{"compound": "amorphous SiO2 slab bearing 4.1 OH per square nanometer of surface", "system": "band of the Si-O stretch of OH bonded to Si (mixed with the motion of the slab's own bonds; the lower in wavenumber of 2 such; 2 modes per cell) at the reacting site after the step O-H* + SiH3(NiPr2) → O-SiH3* + HNiPr2, 1.5 nm² supercell", "method": "rev-vdW-DF2", "remark": "one small patch, and a learned potential made the glass; the product may have lower forms", "average length of the stretching bonds [Å]": 1.642}
{"compound": "bare, unpassivated (-111) surface of the monoclinic polymorph of ZrO2", "system": "N atom (bonded to 2 C and Si) of intact adsorbed SiH3(NiPr2), surface coverage 0.75 nm⁻²", "method": "HSE06 ΔSCF on r²SCAN+rVV10 geometries", "remark": "its lab check passed, but had no case like this", "binding energy E_b of the nitrogen 1s level with respect to the vacuum level of the surface without adsorbates (calibrated to one measured line) [eV]": 402.99}
{"compound": "amorphous indium-zinc oxide (2:1 In:Zn)", "system": "Zn atom (bonded to 4 O; 2.79 Å from the defect) at interstitial H (charge -1; as H on metal; nearest metals In at 1.9 Å, In at 2.0 Å, Zn at 2.5 Å, Zn at 2.8 Å and In at 3.0 Å)", "method": "HSE06 on r²SCAN geometries", "remark": "such values missed their lab check; a learned potential made the glass; usually not the lowest form at this charge", "⁶⁷Zn NQCC (C_Q) [MHz]": -22.4}
{"compound": "AlN, layered hexagonal, buckling suppressed by constraint, cation-site dopants Zn (8.33%) and Zr (8.33%)", "system": "epitaxially strained to the (0001) plane of the wurtzite phase at +1% biaxial strain, single Al40Zn4Zr4N48 SQS", "method": "DFT (PBEsol)", "remark": "not checked against measurements", "energy relative to the wurtzite film [meV per formula unit]": 256.5}
{"compound": "cubic tungsten (W)", "space_group": "#223", "system": "Pt diffusion via vacancies, substitutional on the W site, paired with V_W", "method": "PBEsol on r²SCAN geometries", "remark": "the same calculation in r2SCAN missed its lab check on differences between solutes", "activation energy of diffusion with equilibrium vacancies [eV]": 6.88, "extrinsic diffusion activation energy (fixed vacancy concentration) [eV]": 3.12}
{"compound": "monoclinic (P21/c) ZrO2 with Sn on 6.25% of the cation sites", "system": "clamped to the polar phase's (001) plane at 0% biaxial strain, in its own lowest orientation, one quasi-random Zr30Sn2O64 cell", "method": "DFT (r2SCAN)", "remark": "not checked against measurements", "calculated VBM–CBM gap (counting any defect levels) [eV]": 4.03}
{"compound": "Au(100) surface carrying 3.0 adsorbed sulfur atoms per nm², with no termination before adsorption", "system": "removal of one surface atom as Au(g), surface unit cell of 1.34 nm²", "method": "RPBE//r²SCAN+rVV10", "remark": "not checked against measurements; an upper bound", "lowest removal energy found among the sites, with any ligands supplied by the surface [eV]": 2.44}
{"compound": "monoclinic IGZO (InGaZnO4)", "space_group": "#10", "system": "pair made of N substituting for O and N substituting for O, Ga and Zn ordered in rows, charge +2, spin 1, on the O site with 2 Ga and 2 Zn at a mean 1.99 Å and the O site with 3 In and 1 Zn at a mean 2.12 Å, about C1 symmetry, nucleus: Zn with 3 O at 1.89 to 2.02 Å and 2 N at 2.01 to 2.19 Å, 2.01 Å from the atom with the most spin", "method": "hybrid DFT (HSE06)", "remark": "the ground state is unsure; the isotropic part lacks core polarization", "⁶⁷Zn Fermi contact parameter a [MHz]": -12.9, "axial component (A∥ − A_iso)/2 of the ⁶⁷Zn hyperfine tensor [MHz]": 2.78}
{"compound": "tetragonal magnesium fluoride", "system": "interstitial Ru atom", "method": "hybrid DFT (HSE06)", "remark": "a lower state may be missing; this method missed its lab check on levels", "zero-phonon line energy E_ZPL for capture of a hole by the defect with charge +1 [eV]": 5.12, "d_FC (hole capture, initial charge state +1) [eV]": 2.39, "average phonon energy ⟨ħω⟩ for hole trapping at a defect of charge +1 [meV]": 51, "Huang–Rhys factor S (lower bound, hole capture, q = +1)": 47.4, "classical NMP hole-capture barrier (initial charge state +1) [eV]": 0.77, "E_em (radiative h⁺ capture, initial charge +1) [eV]": 2.72}
{"compound": "H atom trapped in an O vacancy in amorphous In-Ga-Sn-Zn oxide (In:Ga:Sn:Zn = 2:1:1:2)", "system": "n = 12 electron-trap sites, E_F = E_CBM", "method": "HISS", "remark": "a learned potential made the glass; not checked against measurements", "sites stable in the +1 charge state, as a share of all sites [%]": 92, "sites stable in the -1 charge state, as a share of all sites [%]": 8}
{"compound": "hydroxylated (0001) surface of α-Al2O3 at a bridging OH coverage of 15.3 nm⁻²", "system": "band of the bend of OH bonded to two Al (the highest in wavenumber of 3 such; one mode per cell) at the reacting site after the step O-H* + SiPh(OMe)3 → O-SiPh(OMe)2* + MeOH, 1.4 nm² supercell", "method": "DFT (PBEsol)", "remark": "not checked against measurements; the product may have lower forms", "IR intensity per cell with the field normal to the surface [km/mol]": 1.0}
{"compound": "the gas-phase ion-pair formation e⁻ + TiCl3(OAc) → TiCl3⁻ + OAc⁺ (rearranged) + e⁻", "method": "CCSD(T)//ωB97X-D3(BJ)", "remark": "not checked against measurements; some of this molecule's thresholds have a large triples correction", "0 K thermochemical threshold energy [eV]": 10.02}
{"compound": "amorphous phase of MgSiO3", "system": "reaction Mg-O + H2 → Mg-H + H-O of one molecule with one Mg-O bond, reaction at one typical 1.99 Å bond, where the attacked Mg has 5 O ligands and the departing O binds 1 Si and 2 Mg at 121° and 145° to that bond", "method": "r²SCAN+rVV10", "remark": "this method missed its lab check on reaction energies; a learned potential made the glass; other bonds change too; the search is unsure in glasses with a metal; the attacked bond doesn't fully break", "Gibbs free energy of reaction at 25 °C with each gas at 1 bar [eV]": 2.35, "Gibbs free energy of reaction at 400 °C with each gas at 1 bar [eV]": 2.84, "Gibbs free energy of reaction at 900 °C with each gas at 1 bar [eV]": 3.50}
{"compound": "4H-silicon carbide", "system": "pair made of the C self-interstitial and vanadium substituting for Si, 4H polytype, charge 0, spin 1/2, on the quasi-cubic site of Si, about Cs symmetry, nucleus: C with 1 C at 1.34 Å, 2 Si at 1.85 Å and 1 V at 2.04 Å, 2.04 Å from the atom with the most spin", "method": "r²SCAN on HSE06 geometries", "Voronoi spin population of the atom [electrons]": 0.034}
{"compound": "PtF6* on Si-terminated PtSi(011) (b < a < c) at a preadsorbed I coverage of 5.7 nm⁻²", "system": "1.58 nm² surface supercell", "method": "r²SCAN+rVV10//rev-vdW-DF2", "remark": "the same calculation in rev-vdW-DF2 missed its lab check on clean surfaces; the surface itself rearranges; includes a transfer of charge that depends on the cell, and is probably overstated; an adsorbed state may be short-lived; only a state on top of the layer, and a chemisorbed one may have been missed", "surface binding energy of the adsorbate, E_b (negative if bound) [eV]": -2.90}
{"compound": "the reaction CH3OH* → CH2OH* + H* on Ir(111) precovered with 1.9 acac per nm²", "system": "1.61 nm² cell, acac: acetylacetonate", "method": "r²SCAN+rVV10//rev-vdW-DF2", "remark": "the same calculation in rev-vdW-DF2 missed its lab check on clean surfaces' barriers", "energy barrier for the surface reaction from the adsorbed initial state [eV]": 0.72, "E_TS − E(separately adsorbed products) [eV]": 0.88}
{"compound": "cubic purple plague (AuAl2)", "space_group": "#225", "system": "free-standing (110) slab, 1.49 nm thick,, 7-atomic-layer film with current flowing along [1-10] at 300 K", "method": "DFT (r2SCAN)", "remark": "not checked against measurements", "ballistic Landauer conductance per unit width at μ − E_F = -0.2 eV [G₀/nm]": 13.2, "ballistic Landauer conductance per unit width at μ − E_F = -0.1 eV [G₀/nm]": 13.2, "ballistic Landauer conductance per unit width at μ − E_F = +0.1 eV [G₀/nm]": 12.8, "ballistic Landauer conductance per unit width at μ − E_F = +0.2 eV [G₀/nm]": 11.9}
{"compound": "hydroxylated monoclinic HfO2(-111), with 2.3 terminal OH and 2.3 bridging OH per nm²", "system": "reaction O-H* + GeF4 → O-GeF3* + HF (first ligand exchange), 1.31 nm² cell", "method": "r²SCAN+rVV10", "remark": "this method missed its lab check on barriers; other bonds change too", "activation energy E_a measured from the adsorbed state [eV]": 1.23, "overall barrier for reaction and desorption, taken as the largest uphill energy difference from any earlier to any later state [eV]": 1.36}
{"compound": "wurtzite aluminum nitride", "system": "pair made of a vacancy on the Al sublattice and Be substituting for Al, charge -1, spin 3/2, about Cs symmetry, nucleus: Al with 4 N at 1.87 to 1.91 Å, 3.67 Å from the atom with the most spin, mean of 2 alike", "method": "r²SCAN on HSE06 geometries", "remark": "a state with opposed spins is lower; the ground state is unsure", "aluminum-27 nuclear quadrupole coupling eQV_zz/h [MHz]": 4.32, "Voronoi spin population of the atom [electrons]": -0.001}
{"compound": "α-Ga2O3 (R-3c) containing 1.3×10²¹ cm⁻³ substitutional Ti on Ga sites (3.12% site fraction)", "system": "dopants neutral and periodically arranged, cell fixed at undoped r2SCAN, Wyckoff site symmetry 1, no SOC", "method": "DFT (r2SCAN)", "remark": "not checked against measurements; another form is close in energy, and other methods may prefer it; dopant states pin the Fermi level, so the carrier count is an estimate", "ΔE_V on doping (host-core aligned) [eV]": -0.021, "Bloch spectral weight of the VB edge [%]": 97, "percentage contribution of titanium to the valence band maximum (VBM) [%]": 0.2, "energy of the minority-spin valence band edge relative to the majority-spin edge [eV]": 0.003, "ΔE_C on doping (host-core aligned) [eV]": 0.100, "remaining spectral weight at the bottom of the conduction band [%]": 97}
{"compound": "reaction Zr(N(CH3)2)4(g) + Si2H6(g) → ZrSi2(s) + 4 CH3NCH2(g) + 5 H2(g)", "method": "RPBE//rev-vdW-DF2", "remark": "this method missed its lab check, putting depositions too far uphill", "electronic energy of reaction [eV]": 3.63, "reaction free energy at 200 °C with each gas at 1 bar [eV]": -1.32, "reaction free energy at 300 °C with each gas at 1 bar [eV]": -2.19, "reaction free energy at 400 °C with each gas at 1 bar [eV]": -3.06}
{"compound": "entrance-channel complex of the gas-phase Ti(CH3)Cl3 + N2H4 → Ti(NH2NH)(CH3)Cl2 + HCl protolysis", "system": "spin singlet", "method": "PBE0-D3(BJ)//ωB97X-D3(BJ)", "remark": "not checked against measurements", "ΔH(298 K) relative to separated reactants [kJ/mol]": -72.7}
{"compound": "single Cu adatom at a B-type step on Cu(111) with Bi in every other edge site", "method": "r²SCAN+rVV10", "remark": "this method missed its lab check on barriers; the adatom is metastable, as it's lower once it enters or rearranges the surface; it may sink or react before it hops; the added element's arrangement is assumed", "step-down diffusion barrier via the hopping mechanism, relative to the upper-edge site [eV]": 0.988, "E_ES (hopping), descent saddle relative to terrace saddle [eV]": 0.916}
{"compound": "amorphous indium-gallium oxide (1:5 In:Ga)", "system": "O atom (bonded to 1 In and 2 Ga; 2.64 Å from the defect) at an O vacancy holding one H (charge -1; as H on metal; the missing O was bonded to 1 In and 2 Ga; nearest metals Ga at 1.6 Å, In at 1.7 Å, Ga at 2.2 Å, Ga at 3.3 Å and In at 3.4 Å)", "method": "LAK on r²SCAN geometries", "remark": "such values missed their lab check; a learned potential made the glass; metals trap two of the electrons, and in HSE06 such forms are almost never as stable as charge +1; includes a lasting rearrangement of the glass", "¹⁷O QCC (C_Q) [MHz]": 5.56}